Calculated properties

PBE gives orthorhombic BiSbSeTe2 (Imm2, No. 44) a density of states within about 0.2 eV of the Fermi level of 0.628 states/eV per atom.